DFT results

According to r²SCAN+rVV10, Gd2SiO5 (P2_1/c) (remark: the magnetic order is undecided) has a magnetic moment of 0.00 μB per atom. At the r²SCAN level, Nd10SiO40As9 (I-4) (remark: 4f moments left out; the magnetic order is undecided) shows a magnetic moment of 0.02 μB per atom. At the r²SCAN level, SrLa16Au24Al7 (Cm) shows a magnetic moment of 0.00 μB per atom. At the r²SCAN level, delafossite AlCuO2 (R-3m) shows a magnetic moment of 0.00 μB per atom. According to r²SCAN+D4, Cd2BiBr2 (P2_1/c) has a magnetic moment of 0.00 μB per atom. At the GGA-PBEsol level, Li2PtAl2 (R-3m) shows a magnetic moment of 0.00 μB per atom. According to HSE, Ti2CaSrO6 (R3) has a magnetic moment of 0.00 μB per atom. According to r²SCAN, TiHfPtSr3O9 (P2_1/c) has a magnetic moment of 0.00 μB per atom. At the r²SCAN level, Rb2SiBr4 (P2_1/m) shows a magnetic moment of 0.00 μB per atom. At the r²SCAN level, NiReSiP (P6_3mc) shows a magnetic moment of 0.00 μB per atom. According to HSE, Ga12BaO19 (P6_3mc) has a magnetic moment of 0.00 μB per atom. According to r²SCAN, MgRu4Al7 (C2) has a magnetic moment of 0.00 μB per atom.